Simulation summary

Crystal & Space group & System & Method & Remark & Result \\
\hline
IrSi & Pnma & I in an interstitial position, most stable site, I taken from HI with release of H2 & RPBE on rescaled r²SCAN geometries & not checked against measurements; the lowest interstitial has a host atom off its site, which may take a high barrier to reach; the small cell strains the interstitial, raising its energy & solution energy E_sol excluding zero-point energy 5.94 eV; energy of solution corrected for zero-point vibrations using r2SCAN frequencies 5.96 eV \\
regular Si-Si bond with added H and OH near the interface of SiO2 on Si(001) (model 3) & - & 1.6 Å into the Si from interface 1 & DFT-HSE06 & one site in one model; a metastable level; a lower structure may be missing; its rebonding leaves an atom further out short of a bond; its depth differs with its charge; this method missed its lab check & E(+2/+1) − EV, with EV of Si 0.35 eV \\
Ruddlesden-Popper Sr4Hf3O10 & - & (001) film at +2% biaxial strain, space group P21/c, the ideal Ruddlesden-Popper cell's axes a ≤ b & DFT-PBEsol & the same calculation in r2SCAN+rVV10 missed its lab check; the Ruddlesden-Popper cell can't hold tilts that may lower it; r2SCAN+rVV10 missed a lab check of how strain shifts anatase's soft mode & frequency of the a-polarised soft phonon 90 1/cm; soft-mode wavenumber along b 90 1/cm; frequency of the soft mode polarized along c 123 1/cm; relative weight of the soft mode in the phonon part of the permittivity (E ∥ a) 0.21; fraction of the b-axis ionic permittivity due to the soft mode 0.21; ratio of the soft-mode dielectric strength to the ionic permittivity along c 0.15 \\
clean (100) surface of germanium with p(2×2) ordering of buckled dimers & - & surface Ge atom (bonded to 3 Ge, and to N of the adsorbate; 0.7 Å below the adsorbate-free surface's top heavy atom; one of 2 alike) beside the adsorbed product of the step N2H4 → NHNH2* + H* (N2H4 dissociates at a bond to H), coverage 0.78 per nm² & PBEsol ΔSCF on r²SCAN+rVV10 geometries & a 3p hole stands in for the 3d one; the product may have lower forms & Ge 3d5/2 core ionization energy (relative to the vacuum level of the surface with no adsorbate, calibrated using one experimental peak) 34.19 eV; ΔEB(Ge 3d5/2) relative to the substrate line 0.36 eV \\
β-Si3N4 & P6_3/m & defect pair of Hf on the Si site and a Si-on-N antisite defect, in its lowest form at each charge & DFT-r2SCAN & the supercell may bias an open shell's anisotropy; not checked against measurements & lowest principal value of the defect elastic dipole, q = -2, Fermi energy at the valence-band maximum (expansion positive) 14.1 eV; intermediate principal value of the elastic dipole tensor (positive = expansive) for charge state -2, Fermi level at the VBM 19.0 eV; highest principal component of the elastic dipole tensor, P_max (charge state -2, Fermi level at the valence band maximum, positive for expansion of the host) 37.1 eV \\
ZrN & Fm-3m & freestanding 1.78 nm thick membrane with (110) surface orientation, made, 11 atomic layers, 300 K, current along [001] & DFT-r2SCAN & not checked against measurements; magnetic here, unlike the bulk, perhaps spuriously & ballistic electrical conductance per unit width with a rigid -0.2 eV shift of the Fermi level 17.6 G₀/nm; ballistic electrical conductance per unit width with a rigid -0.1 eV shift of the Fermi level 18.9 G₀/nm; ballistic electrical conductance per unit width with a rigid +0.1 eV shift of the Fermi level 20.9 G₀/nm; ballistic electrical conductance per unit width with a rigid +0.2 eV shift of the Fermi level 21.5 G₀/nm \\
a-HfO2 with OH coverage of 6.7 nm⁻² & - & surface Hf atom (bonded to 6 O, and to Cl of the adsorbate; 1.3 Å below the adsorbate-free surface's top heavy atom) beside reacted SiH3Cl (split into SiH3 (on O) and Cl (on Hf)), coverage 0.84 per nm² & HSE06 ΔSCF on r²SCAN+rVV10 geometries & its lab check passed, but had no case like this; one small patch, and a learned potential made the glass; its calibration, in a metal, may not carry over; other products may be lower; less sure for a transition metal in a compound & Hf 4f7/2 core ionization energy (relative to the vacuum level of the surface with no adsorbate, calibrated using one experimental peak) 21.44 eV \\
amorphous SiO2 with 1.4 × 10¹⁴ free OH groups/cm² & - & etch step (*O)2Si(OH)2 + H2O(g) → (*O)Si(OH)3 + *OH (H2O breaking the Si-O back bond, with a neighbouring group of the surface as the proton's relay; once the site has reacted with 1 H2O), at the Si that starts bonded to O at 1.61, O at 1.62, O at 1.63 and O at 1.63 Å, whose 1.63 Å bond breaks, 1.45 nm² cell & transition-state theory on rev-vdW-DF2//r²SCAN+rVV10 & r2SCAN+rVV10 missed its lab check on barriers; one patch of a glass that a learned potential made; one site of one small amorphous model; the surface is metastable, as it has a lower form & log₁₀[r(1 Torr, 25 °C)/s⁻¹] for reaction from the gas phase (r per free site) -29.0; log₁₀[r(1 Torr, 250 °C)/s⁻¹] for reaction from the gas phase (r per free site) -15.8; log₁₀[r(1 Torr, 600 °C)/s⁻¹] for reaction from the gas phase (r per free site) -8.6; base-10 logarithm of the first-order rate constant in s⁻¹ for reaction of the adsorbed reactant at 25 °C -26.0; base-10 logarithm of the first-order rate constant in s⁻¹ for reaction of the adsorbed reactant at 250 °C -9.3; base-10 logarithm of the first-order rate constant in s⁻¹ for reaction of the adsorbed reactant at 600 °C -0.4 \\